Simulation summary

r2SCAN+rVV10 gives lead on the gallium site in In₂GaAlAs₄ in #121 (substituted fraction x = 1/5) (remark: doubtful) a M_tot per cell of 0.250 μ_B and a largest local magnetic moment (spin contribution) of 0.026 μ_B.
r2SCAN gives a neutral vacant nickel site in MgPt₂Ni in #123 (32-atom supercell) (remark: doubtful) a M_tot per cell of 8.084 μ_B.
r2SCAN+D4 gives a neutral As vacancy in Ba2Ag2AsSb in P-6m2 (24-atom cell) (remark: doubtful: the moment doesn't fit the electron count, so bands are partly filled on this k-mesh) a M_tot per cell of 0.556 μ_B and a largest local magnetic moment (spin contribution) of 0.023 μ_B.
LDA gives a neutral vacant sulfur site (site 6 of 8) in ZrNb₂MoS₈ in #156 (36-atom supercell) a M_tot per cell of 0.007 μ_B and a largest local magnetic moment (spin contribution) of 0.002 μ_B.